When the dissociation of adsorbed BF3 into adsorbed BF2 and F on Mo(110) is calculated with harmonic transition-state theory on RPBE//rev-vdW-DF2, the 200 °C forward rate constant, log10(k/s⁻¹) is 8.9, the 300 °C forward rate constant, log10(k/s⁻¹) is 9.7, the 400 °C forward rate constant, log10(k/s⁻¹) is 10.2, the log10 of the reverse rate constant in s⁻¹ at 300 °C, per site at unit coverages is 8.9 and the log₁₀ of the surface reaction probability per collision from the gas phase at 300 °C is -7.3.
We ran harmonic transition-state theory on optB88-vdW//rev-vdW-DF2 on the dissociation of adsorbed Pt(CH2CHCH2) into adsorbed Pt(CH2CHCH) and H on Pt(111) (remark: the same calculation in rev-vdW-DF2 missed its lab check on barriers; the barrier may be too low, as DFT didn't follow the whole path) and found that its 200 °C forward rate constant, log10(k/s⁻¹) is 5.8, its 300 °C forward rate constant, log10(k/s⁻¹) is 7.0, its 400 °C forward rate constant, log10(k/s⁻¹) is 7.9 and its log10 of the reverse rate constant in s⁻¹ at 300 °C, per site at unit coverages is 9.0.
We ran harmonic transition-state theory on r²SCAN+rVV10//rev-vdW-DF2 on the reaction NH3* + Cl* → NH2* + HCl* on Al-terminated Al3Ta(110) (remark: the same calculation in rev-vdW-DF2 missed its lab check on barriers; a lower minimum lies just before the saddle) and found that its log10 of the site-normalized forward rate constant in s⁻¹ at unit coverages, 200 °C is -2.1, its log10 of the site-normalized forward rate constant in s⁻¹ at unit coverages, 300 °C is 0.4 and its log10 of the site-normalized forward rate constant in s⁻¹ at unit coverages, 400 °C is 2.1.
When the reaction RhCp(CO)2* → RhCp(CO)* + CO* on Rh(111) precovered with 5.1 H per nm² (periodic surface cell of 1.57 square nanometres) is calculated with harmonic transition-state theory on rev-vdW-DF2 (remark: this method missed its lab check on clean surfaces' barriers; may be too fast, as any rise to the separated fragments isn't counted), the 200 °C forward rate constant, log10(k/s⁻¹) is 11.9, the 300 °C forward rate constant, log10(k/s⁻¹) is 12.0, the 400 °C forward rate constant, log10(k/s⁻¹) is 12.1 and the log10 of the reactive uptake coefficient at 300 °C, excluding site blocking by the layer is 0.0.